NaZrTcH6 (#166) | at 0 K, the Pockels tensor | largest clamped electro-optic coefficient: 0.00 pm/V | clamped n³r/ε in the optimal direction (ε parallel to the applied field): 0.00 pm/V | maximum clamped electro-optic figure of merit n³r: 0.00 pm/V
CaPdTl (P-62m) | DFT (r2SCAN) | formation energy per atom: -0.6 eV per atom
Hf3CdB4 (P-6m2) | DFT (r2SCAN) | bulk resistivity at room temperature: 13 micro-ohm cm
La3BeCl3 (Pm-3m) | r2SCAN+rVV10 | magnetization M: 0.0 μ_B/atom
ordered Na0.5Li0.5Hg (#63) | DFT (r2SCAN) | calculated density: 8.17 g cm⁻³ | energy above the lowest-energy combination of other phases: 29 meV atom⁻¹ | N(E_F): 0.34 per eV per atom
ZrPI (R-3m) | rev-vdW-DF2 | computed band-gap energy: 0.5 eV
Ca3N2 (#167) | r2SCAN, averaged at 300 K | ⟨m_h*⟩: 2.38 m₀
Zr2Tc3Co (#166) | DFT (r2SCAN) | average volume per atom: 16 Å3/atom
Nd2CoAlO6 (#148) | r2SCAN+U | K_0: 209 GPa
FeTiO3 (#9) | r2SCAN+U | largest local moment: 3.40 μB | magnetization: 0.00 T | energy gain of the FM state over the most stable alternative spin configuration: -23 meV per magnetic atom; vs expt.: FeTiO3 (R-3): ordered moment = 4 μB (for Fe, approximate, neutron diffraction)
ThZrSe6 (Pm) | a calculation of effective masses (r2SCAN on HSE06+D3's structure, without spin-orbit coupling) | splitting between the spin-up and spin-down valence band maxima: 0.00 eV
MgPt2Al2 (P-3m1) | DFT (PBE) | formation energy per atom: -0.9 eV per atom
Li2AlO2F (#164), gap: G0W0 | the Bethe-Salpeter equation (on r2SCAN's bands, from G0W0's gap) | computed excitation energy of the lowest bright exciton (using the G0W0 quasiparticle gap): 9.59 eV
epsilon-HfH2 | linear response in PBEsol | electron-phonon coupling strength: 0.20
half-Heusler LaPtBi | hybrid DFT (HSE06) | computed band-gap energy: 0.0 eV
Na2MgSi (#194) | r2SCAN with independent particles and r2SCAN's gap | ion-clamped dielectric constant within the independent-particle approximation (IPA): 14.30 | polarization-dependent absorption edge shift: 0.66 eV
RbTaPdAs2 (I-4m2) | r2SCAN+rVV10 | formation energy per atom: -0.6 eV per atom
α2-Ti3Ga | DFT (r2SCAN) | bulk resistivity at room temperature: 52 micro-ohm cm
CaMgN2H2 (#156) | r2SCAN, of the electrons alone, at long wavelengths | RI: 2.017 | linear birefringence: 0.163
Pb3Br2Cl4 (#19) | r2SCAN+rVV10 | computed band-gap energy: 4.0 eV
TiPN3 (Amm2) | DFT (r2SCAN) | maximum electromechanical coupling coefficient k_t²: 3.5 % | d_33,max: 13.1 pC/N | maximum longitudinal piezoelectric constant e_33: 1.92 C m⁻² | max. clamped-film piezoelectric constant e31,f: 2.48 C m⁻² | maximum longitudinal piezoelectric voltage coefficient: 54.6 mV m/N | (e31,f²/ε)_max: 19.9 GPa
Tl2GeI4 (#18) | r2SCAN+rVV10 (remark: without LO-TO splitting) | highest phonon wavenumber at q = 0 (without LO–TO splitting): 150 cm^-1
CaSc4P4 (#139) | PBEsol, quasi-harmonic to first order | direction-averaged linear CTE at 300 K from PBEsol: 9.0 ppm/°C | average linear thermal expansion coefficient from 300 to 1000 K calculated with PBEsol: 9.9 ppm/°C | Grüneisen γ (PBEsol, 300 K): 1.14 | α_V B_T (300 K, PBEsol): 2.06 MPa/K
Ba2CuBi (#225) | hybrid DFT (HSE06) | magnetization M: 0.0 μ_B/atom
SnBrF (P4/nmm) | G0W0@r2SCAN (with r2SCAN's spin-orbit coupling added) | computed direct QP gap (G₀W₀+SOC): 3.56 eV | computed G₀W₀+SOC gap difference E_g(direct) − E_g(fundamental): 0.25 eV
RaI2 (Fm-3m) | DFT (r2SCAN) | high-frequency dielectric constant ε_∞ (r2SCAN): 3.46
RbI2Br (#62) | r2SCAN+rVV10 | calculated density: 4.45 g cm⁻³ | energy above the lowest-energy combination of other phases: -9 meV atom⁻¹ | E_coh: 2.31 eV per atom
rhombohedral BiAlO3 (R3c) | vdW-DF-cx | computed band-gap energy: 2.8 eV
beta-SrCN2 (#166) | hybrid DFT (HSE06) | computed smallest direct gap: 5.36 eV
Ag3SCl (#146) | r2SCAN+rVV10 | computed band-gap energy: 1.0 eV
Li2SrSnS4 (#121) | DFT (PBEsol) | formation energy per atom: -1.3 eV per atom
SiBr2Cl4 (#1), gap: HSE06, wavelength: 360, thickness: 500 | an independent-particle absorption spectrum (r2SCAN+rVV10, shifted to HSE06's gap) | computed absorption onset offset E_onset − E_g: 0.01 eV | absorption coefficient at 360 nm: 0.14 per μm | theoretical maximum solar cell efficiency for a film 500 nm thick: 16.6 %